Calculated properties

Within DFT-r2SCAN, the (310) C1 Mg1 Sc3 surface [Pm-3m, cubic] is found to have a surface energy per unit area of 1.49 J/m².

Be3 In1 P1 S3 [R3m, rhombohedral] was studied in DFT-HSE06, where its calculated energy band gap equals 2.96 eV.

Within DFT-r2SCAN, HfTa8Pt8AuGa9 [P31m] is found to have a shear modulus of elasticity of 75 GPa and an E-modulus of 199 GPa.

Within HSE06 with spin-orbit coupling where it matters, over all directions, Cu1 Ge1 N4 P1 Zn1 [I-4, tetragonal] is found to have an electron effective mass of 0.34 m0.

Al9 Co3 La2 [Cmcm, orthorhombic] was studied in DFT-r2SCAN, where its electron velocity at the Fermi level equals 3.07 10⁵ m/s.

Within DFT-HSE06, B3 Be1 Ru1 Tc1 Y2 [Pc, monoclinic] is found to have a calculated energy band gap of 0.00 eV.

Mn2 O6 Ti1 [C2/m, monoclinic] was studied in DFT-r2SCAN, where its shear modulus of elasticity equals 82 GPa and its E-modulus equals 214 GPa.

Within DFT-r2SCAN, Hf1 O8 Sn3 [Pmmm, orthorhombic] is found to have a magnetic moment of 0.00 μ_B/atom.

Within DFT-r2SCAN, calcium selenide [P63/mmc, hexagonal] (temperature: 300) is found to have a lattice thermal conductivity along the most conductive direction at room temperature (BTE, r2SCAN) of 8.89 W m⁻¹ K⁻¹, an average LTC at room temperature excluding isotope scattering, from r2SCAN Boltzmann transport calculations of 8.48 W m⁻¹ K⁻¹, a proportion of heat-carrying phonon scattering due to four-phonon interactions in an r2SCAN BTE calculation at room temperature of 10.8 %, a thermal-conductivity-weighted median phonon mean free path at room temperature from r2SCAN BTE calculations of 23.5 nm, a BTE-calculated LTC along the a axis at room temperature using r2SCAN of 7.52 W m⁻¹ K⁻¹ and a κ_lat,b (300 K, BTE, r2SCAN) of 7.52 W m⁻¹ K⁻¹.

Al2 Lu1 O6 Sc1 [Ibca, orthorhombic] was studied in DFT-r2SCAN, where its shear modulus of elasticity equals 99 GPa and its E-modulus equals 251 GPa.

the (110) phosphorus oxynitride surface [Cc, monoclinic] was studied in DFT-r2SCAN, where its surface energy per unit area equals 1.29 J/m².

Hg4 Mg1 Se5 [I-4m2, tetragonal] was studied in r2SCAN+rVV10, where its formation energy equals -0.47 eV atom⁻¹.

InSbTe [Pnma] (temperature: 600, bands: hse06, carriers: electrons, doping: 19) was studied in strained cells' stresses (r2SCAN), where its longitudinal modulus used as AMSET input equals 39 GPa.

Ge1 Si3 [Pna21, orthorhombic] was studied in DFT-HSE06, where its κL along a at room temperature (HSE06, BTE) equals 65.62 W m⁻¹ K⁻¹, its HSE06-BTE κl ∥ b at room temperature equals 68.55 W m⁻¹ K⁻¹, its κL along c at room temperature (HSE06, phonon BTE) equals 65.48 W m⁻¹ K⁻¹, its phonon mean-free-path at a normalised accumulated thermal conductivity of 0.5 at room temperature (Peierls–Boltzmann equation, HSE06) equals 1773.0 nm, its HSE06-BTE average κ_lat at room temperature with no isotope scattering equals 71.58 W m⁻¹ K⁻¹ and its τ_4ph⁻¹/τ_tot⁻¹ for heat-carrying phonons at room temperature (HSE06, Boltzmann equation) equals 5.0 %. When Si0.75Ge0.25 (alloy, amorphous) is measured, the thermal conductivity is 0.76 W/(m K) (298 K, sputtered film, out-of-plane) and the thermal conductivity is 0.76 W/(m K) (film, differential 3-omega).

As4 In6 Rb2 Se1 [Fmm2, orthorhombic] was studied in r2SCAN+rVV10, where its magnetic moment equals 0.00 μ_B/atom.

Within HSE06 with spin-orbit coupling, bismuth metasilicate [Cmc21, orthorhombic] is found to have a CBM spin splitting (HSE06) of 196 meV, a HSE06 k-linear spin-splitting coefficient at the CBM of 0.83 eV Å, a Rashba contribution to the spin texture at the conduction band edge (HSE06) of 29 %, a single-axis share of the spin texture at the conduction band minimum in HSE06 of 95 %, an overall weight of one spin axis in the CB-edge spin texture with the HSE06 hybrid functional of 94 % and a valley splitting Δv of the valence band edge at the HSE06 level of 0.000 meV.